Calculated properties

SnSb2S2Te2 in I-4m2
functional: MACE-MPA-0 (machine-learned potential)
formation energy: -0.07 eV per atom

YSc2N3 in Immm, orthorhombic
functional: PBEsol
remark: doubtful: it includes the strain energy of another functional's geometry
formation energy: -1.98 eV per atom

Ru2MoCN2 in P3m1, trigonal
functional: LAK
remark: doubtful: it includes the strain energy of another functional's geometry
formation energy: 0.33 eV per atom

Ga5AlAs6 in P3m1, trigonal
functional: r2SCAN
formation energy: -0.49 eV per atom

ScCd4 in I4/m, tetragonal
functional: r2SCAN
remark: doubtful: it includes the strain energy of another functional's geometry
formation energy: -0.10 eV per atom

CaTiCo10 in P6/mmm, hexagonal
functional: PBE
remark: doubtful
formation energy: 0.07 eV per atom

Li2TiMoO6 in R3, rhombohedral
functional: r2SCAN
remark: doubtful: it includes the strain energy of another functional's geometry
formation energy: -2.56 eV per atom

Ti2NiAl5 in P2
functional: PBE
remark: doubtful: it includes the strain energy of another functional's geometry
formation energy: -0.23 eV per atom

cubic zirconium oxide sulfide
functional: PBE
formation energy: -2.52 eV per atom

HfSiCSn in Pmm2, orthorhombic
functional: rev-vdW-DF2
remark: doubtful: it includes the strain energy of another functional's geometry
formation energy: 0.44 eV per atom

LiEuBi in Pnma, orthorhombic
functional: PBE+U
formation energy: -0.83 eV per atom

CoCuAl2 in P3m1, trigonal
functional: MACE-MPA-0 (machine-learned potential)
formation energy: -0.06 eV per atom

Sn7Si5 in Cm, monoclinic
functional: PBE
formation energy: 0.14 eV per atom

NbWTi2O8 in Cm, monoclinic
functional: PBE
remark: doubtful: it includes the strain energy of another functional's geometry
formation energy: -2.72 eV per atom

PbTiI6 in R3, rhombohedral
functional: PBE+D3(BJ)
formation energy: -0.99 eV per atom

Li4Fe3O6 in P1, triclinic
functional: PBE+U
formation energy: -1.86 eV per atom